Computed values

Mo2Co3Rh3 in Pm | r2SCAN | worst-axis resistivity scaling figure of merit ρ0 × λ 25.1 ×10⁻¹⁶ Ω m²